DFT results

Compound & Symmetry & Case & Theory & Remark & Result \\
\hline
high-temperature clinoenstatite (MgSiO$_{3}$) & - & oxygen vacancy, at (0.12, 0.25, 0.16), Wyckoff 8f & r²SCAN with HSE06 band edges & further charges may be stable & transition level (+2/0) above E$_{v}$ 3.44 eV; transition level (+2/0) below E$_{c}$ 3.14 eV \\
3C-SiC & F$\bar{4}$3m & substitutional hydrogen on the carbon site & r²SCAN with HSE06 band edges & further charges may be stable & emission FWHM at 300 K for electron capture in charge state +3 0.47 eV \\
cristobalite-type BAsO$_{4}$ & - & substitutional molybdenum on the arsenic site & HSE06 & - & donor level (+1/0) above E$_{v}$ 3.71 eV; donor level (+1/0) below E$_{c}$ 3.15 eV; acceptor level (0/−1) above E$_{v}$ 5.02 eV; acceptor level (0/−1) below E$_{c}$ 1.84 eV; double acceptor level (−1/−2) above E$_{v}$ 5.47 eV; double acceptor level (−1/−2) below E$_{c}$ 1.39 eV \\
L12 TiAl$_{3}$ & Pm$\bar{3}$m & dilute limit of W doping & r2SCAN & it replaces Al & ΔH$_{sol}$ at saturation 0.19 eV; volume change 0.8 Å³ per solute atom \\
diamond cubic Si & Fd-3m & Se on Si's site next to interstitial H & r2SCAN & - & E$_{b}$ (energy cost of separating the pair) for Se$_{\mathrm{Si}}^{0}$ + H$_{\mathrm{i}}^{+1}$ ⇌ (Se$_{\mathrm{Si}}$–H$_{\mathrm{i}}$)$^{+1}$ 1.71 eV; E$_{b}$ (energy cost of separating the pair) for Se$_{\mathrm{Si}}^{+1}$ + H$_{\mathrm{i}}^{-1}$ ⇌ (Se$_{\mathrm{Si}}$–H$_{\mathrm{i}}$)$^{0}$ 1.49 eV \\
Ga$_{x}$Al$_{1-x}$As (x = 0.491) & F$\bar{4}$3m & random-alloy phase & HSE06 & - & computed electronic band gap 2.06 eV \\
Cd2ZnO3 & Imm2 & interstitial Cd & DD-RSH-CAM & further charges may be stable & double donor level (+2/+1) above E$_{v}$ 1.74 eV; double donor level (+2/+1) below E$_{c}$ 0.04 eV; donor level (+1/0) above E$_{v}$ 1.77 eV; donor level (+1/0) below E$_{c}$ 0.01 eV \\
τ1-Fe$_{3}$Al$_{3}$Si$_{2}$ & - & (10$\bar{1}$) surface, FeSi termination above Al & r2SCAN & - & change in distance of the outermost Si atoms from the slab midplane on relaxation -0.06 Å; change in distance of the outermost Fe atoms from the slab midplane on relaxation -0.09 Å \\